Calculated properties

compound, symmetry, case, theory, remark, result
Ta3Ni, Pm-3n, "neutral Ni vacancy, 32-atom cell", GGA-PBEsol, -, mean density of states in a window of roughly ±0.4 eV centred on EF 1.001 states/eV per atom
RhPdIn2, "P4/mmm, no. 123", "neutral Pd-on-In antisite (PdIn), periodic cell with 32 atoms", HSEsol, -, mean density of states in a window of roughly ±0.4 eV centred on EF 0.326 states/eV per atom
YB4, "P4/mbm, no. 127", "Mo substituting for Y (MoY), 1/8 substitution", r²SCAN, -, mean density of states in a window of roughly ±0.4 eV centred on EF 0.151 states/eV per atom
TaHg3, "Pm-3m, no. 221", -, BLYP, -, mean density of states in a window of roughly ±0.4 eV centred on EF 0.448 states/eV per atom
Mn2CoGa, "F-43m, no. 216", "Ni substituting for Ga (NiGa), 1/8 substitution", r²SCAN+rVV10, -, mean density of states in a window of roughly ±0.4 eV centred on EF 0.551 states/eV per atom; spin polarization near the Fermi level -19.10 %; net μ_spin per cell 65.4 μB; largest local magnetic moment (spin contribution) 3.636 μB
CaAu10Ag2, "P-1, no. 2", "Mg substituting for Ag (MgAg), 1/4 substitution", HSE, -, mean density of states in a window of roughly ±0.4 eV centred on EF 0.231 states/eV per atom
Sc4Sb3Se, "Pmm2, no. 25", -, SOGGA, -, mean density of states in a window of roughly ±0.4 eV centred on EF 0.407 states/eV per atom
TiTaIr2, P4/mmm, "neutral Ti vacancy, 32-atom cell", GGA-PBEsol, -, mean density of states in a window of roughly ±0.4 eV centred on EF 0.584 states/eV per atom
Zr5Sb3As, P63/mcm, "P substituting for Sb, 1 in 12", optPBE-vdW, -, mean density of states in a window of roughly ±0.4 eV centred on EF 0.569 states/eV per atom
BaYCu2Ge2, P-3m1, -, r²SCAN, -, mean density of states in a window of roughly ±0.4 eV centred on EF 0.415 states/eV per atom
WNi7, "P-6m2, no. 187", -, r²SCAN, "doubtful: the average over energy may be far from the value at the Fermi level itself, and can even change the other way", mean density of states in a window of roughly ±0.4 eV centred on EF 1.221 states/eV per atom
TaZrS4, P2/m, "Sb substituting for S (next to 2 Ta and 1 Zr), 1 in 16", optB88-vdW, "doubtful: the average over energy may be far from the value at the Fermi level itself, and can even change the other way", mean density of states in a window of roughly ±0.4 eV centred on EF 0.350 states/eV per atom
Mg3AlB8, "P6/mmm, no. 191", -, PBEsol+D3, -, mean density of states in a window of roughly ±0.4 eV centred on EF 0.190 states/eV per atom
Pt4S3Se3Te2, "P1, no. 1", "Ga substituting for Pt (GaPt) (next to 5 S and 1 Se), 1/8 substitution", HSE06+D3(BJ), -, mean density of states in a window of roughly ±0.4 eV centred on EF 0.172 states/eV per atom
TaSn4S6Se4, "P3m1, no. 156", "Bi substituting for Sn (BiSn) (site 2 of 4), 1/12 substitution", r²SCAN+D3(BJ), -, mean density of states in a window of roughly ±0.4 eV centred on EF 0.208 states/eV per atom
Pt9In2Bi, P4/mmm, "neutral Pt-on-In antisite, 24-atom cell", r²SCAN+SOC, -, mean density of states in a window of roughly ±0.4 eV centred on EF 0.721 states/eV per atom
Sr3In2Sn2, "Immm, no. 71", "Zn substituting for Sn (ZnSn), 1/10 substitution", r²SCAN, -, mean density of states in a window of roughly ±0.4 eV centred on EF 0.350 states/eV per atom
C15 ZrIr2, -, -, GGA-PBEsol, -, mean density of states in a window of roughly ±0.4 eV centred on EF 0.961 states/eV per atom
Y8CoAg2, C2/m, -, r²SCAN, -, mean density of states in a window of roughly ±0.4 eV centred on EF 0.871 states/eV per atom
Zr2Sn, "I4/mcm, no. 140", "neutral interstitial B (B_{i}), periodic cell with 24 atoms", LDA, -, mean density of states in a window of roughly ±0.4 eV centred on EF 0.650 states/eV per atom
TiCo4Cu, F-43m, "neutral Ti-on-Cu antisite, 24-atom cell", OFR2, doubtful, mean density of states in a window of roughly ±0.4 eV centred on EF 1.109 states/eV per atom; spin polarization near the Fermi level -47.11 %; net μ_spin per cell 16.9 μB; largest local magnetic moment (spin contribution) 1.347 μB
TiTaMo4, "Cmmm, no. 65", -, HSE, -, mean density of states in a window of roughly ±0.4 eV centred on EF 0.508 states/eV per atom
Ba3Ru2O7, "I4/mmm, no. 139", "neutral missing Ru atom (VRu), periodic cell with 24 atoms", GGA-PBEsol, doubtful, mean density of states in a window of roughly ±0.4 eV centred on EF 0.462 states/eV per atom; spin polarization near the Fermi level 39.14 %; net μ_spin per cell 1.657 μB; largest local magnetic moment (spin contribution) 1.000 μB
Ti3C2N, "C2/m, no. 12", "Mo substituting for Ti (MoTi) (site 2 of 2), 1/15 substitution", r²SCAN, -, mean density of states in a window of roughly ±0.4 eV centred on EF 0.283 states/eV per atom
MgLa2Zn3In4, "C222, no. 21", "Ag substituting for In (AgIn) (site 2 of 3), 1/12 substitution", r²SCAN+rVV10+SOC, -, mean density of states in a window of roughly ±0.4 eV centred on EF 0.346 states/eV per atom
Ta5NbIn2, "I4/mmm, no. 139", -, LDA, -, mean density of states in a window of roughly ±0.4 eV centred on EF 0.600 states/eV per atom
La2Cr2C3, "C2/m, no. 12", -, r²SCAN+SOC, -, mean density of states in a window of roughly ±0.4 eV centred on EF 0.642 states/eV per atom
Mg4In3, "P63/m, no. 176", "Pb substituting for Mg (PbMg) (next to 9 In and 3 Mg), 1/16 substitution", mBEEF, -, mean density of states in a window of roughly ±0.4 eV centred on EF 0.426 states/eV per atom
LaAu4ZnAl2, R-3m, "neutral Al-on-Au antisite (4-fold site), 32-atom cell", optB88-vdW, -, mean density of states in a window of roughly ±0.4 eV centred on EF 0.397 states/eV per atom
Mn2IrNi3Ga2, "P-4m2, no. 115", -, optPBE-vdW, -, mean density of states in a window of roughly ±0.4 eV centred on EF 0.616 states/eV per atom; spin polarization near the Fermi level 16.03 %; largest local magnetic moment (spin contribution) 3.201 μB
NbNiSi, "P4/nmm, no. 129", "Ga substituting for Si (GaSi), 1/8 substitution", GGA-PBEsol, -, mean density of states in a window of roughly ±0.4 eV centred on EF 0.699 states/eV per atom
Ti7VSi8, "Pmmm, no. 47", "As substituting for Si (As_{Si}) (next to 4 Si, 7 Ti and 1 V), 1/16 substitution", AM05, -, mean density of states in a window of roughly ±0.4 eV centred on EF 0.671 states/eV per atom